Calculations on Fe₂B₂O₅ (iron pyroborate) [P1] with r2SCAN+U yield a VB1–VB2 splitting in the spin channel of the VBM of 0.34 eV.
With r2SCAN+U, we obtain for PuNiHgO₆ [C2/c] a VB1–VB2 splitting in the spin channel of the VBM of 0.00 eV.
With r2SCAN+U, we obtain for FeCoF₅ [Immm] a VB1–VB2 splitting in the spin channel of the VBM of 0.41 eV.
Calculations on Bi4CoS7 [C2/m] with r2SCAN meta-GGA yield a VB1–VB2 splitting in the spin channel of the VBM of 0.25 eV.
Calculations on Mo₃YBa₄O₁₂ [Immm] with r2SCAN+U yield a VB1–VB2 splitting in the spin channel of the VBM of 0.03 eV.
Calculations on C₄H₆MnO₅ [Pna2₁] with r2SCAN+U+rVV10 yield a VB1–VB2 splitting in the spin channel of the VBM of 0.00 eV.
Calculations on FeBi₂CaO₆ [R3] with r2SCAN+U yield a VB1–VB2 splitting in the spin channel of the VBM of 0.19 eV.
Calculations on CoK₂CsO₂ [I4/mmm] with r2SCAN meta-GGA yield a VB1–VB2 splitting in the spin channel of the VBM of 0.00 eV.
Calculations on Fe₂BaTlBr₈ [P1] with r2SCAN+U+rVV10 yield a VB1–VB2 splitting in the spin channel of the VBM of 0.41 eV.
Calculations on NiZnF₅ [C2/c] with r2SCAN+U yield a VB1–VB2 splitting in the spin channel of the VBM of 0.00 eV.
With r2SCAN+U, we obtain for IrCoAgF₆ [P3̄1c] a VB1–VB2 splitting in the spin channel of the VBM of 0.00 eV.
With r2SCAN+U, we obtain for Li5FeBr8 [Cmmm] a VB1–VB2 splitting in the spin channel of the VBM of 0.02 eV.
With r2SCAN+rVV10, we obtain for PaBr2Cl [Imm2] a VB1–VB2 splitting in the spin channel of the VBM of 0.37 eV.
With r2SCAN meta-GGA, we obtain for RbFeH4 [C2/m] a VB1–VB2 splitting in the spin channel of the VBM of 0.19 eV.
With r2SCAN+U, we obtain for KNiSO₄F [Pna2₁] a VB1–VB2 splitting in the spin channel of the VBM of 0.00 eV.
With r2SCAN+U+rVV10, we obtain for MnMg₃I₈ [R3̄m] a VB1–VB2 splitting in the spin channel of the VBM of 0.20 eV.
Calculations on InFeF₆ [R3̄] with r2SCAN+U yield a VB1–VB2 splitting in the spin channel of the VBM of 0.20 eV.
With r2SCAN+U+rVV10, we obtain for TiMn₃O₈ [R3̄m] a VB1–VB2 splitting in the spin channel of the VBM of 0.06 eV.
With r2SCAN+U, we obtain for Ca2LaMoO6 [P-1] a VB1–VB2 splitting in the spin channel of the VBM of 1.56 eV.
With r2SCAN meta-GGA, we obtain for Cr₄GaAgS₈ [F4̄3m] a VB1–VB2 splitting in the spin channel of the VBM of 0.00 eV.
With r2SCAN+U, we obtain for ordered Mg₀.₇₅Zn₀.₂₅V₂O₄ [C2] a VB1–VB2 splitting in the spin channel of the VBM of 0.00 eV.
With r2SCAN+U, we obtain for β-cobalt(II) sulfate a VB1–VB2 splitting in the spin channel of the VBM of 0.00 eV.
With r2SCAN+U, we obtain for Ni₂SiO₄ (nickel(II) orthosilicate) [Pnma] a VB1–VB2 splitting in the spin channel of the VBM of 0.00 eV.
Calculations on YbSbO₃ [R3̄] with r2SCAN meta-GGA yield a VB1–VB2 splitting in the spin channel of the VBM of 0.05 eV.
Calculations on Al₄MnZnSe₈ [C2] with r2SCAN meta-GGA yield a VB1–VB2 splitting in the spin channel of the VBM of 0.05 eV.
With r2SCAN+U, we obtain for Li4CoFeO6 [P1] a VB1–VB2 splitting in the spin channel of the VBM of 0.56 eV.
With r2SCAN meta-GGA, we obtain for CoNa₆S₄ [P6₃mc] a VB1–VB2 splitting in the spin channel of the VBM of 0.00 eV.
Calculations on Pu₃NpCs₄Se₈ [R3̄m] with r2SCAN+rVV10 yield a VB1–VB2 splitting in the spin channel of the VBM of 0.00 eV.
With r2SCAN+U, we obtain for CrPbAsO₆ [P312] a VB1–VB2 splitting in the spin channel of the VBM of 1.12 eV.
With r2SCAN meta-GGA, we obtain for AmPaBa₂O₆ [R3̄m] a VB1–VB2 splitting in the spin channel of the VBM of 0.00 eV.
With r2SCAN+U, we obtain for perovskite rubidium manganese trifluoride [Pm3̄m] a VB1–VB2 splitting in the spin channel of the VBM of 0.00 eV.
With r2SCAN+U, we obtain for FeP₃O₉ (iron(III) metaphosphate) [P2₁2₁2₁] a VB1–VB2 splitting in the spin channel of the VBM of 0.00 eV.